DFT results

r2SCAN+U+rVV10 gives barium calcium manganese chloride (BaCa₂MnCl₈) (space group No. 10) a hole effective mass at 5° from [101] of 1.5 m0, a hole mass along the b-axis of 7.4 m0 and a hole effective mass at 3° from [10−1] of 28 m0.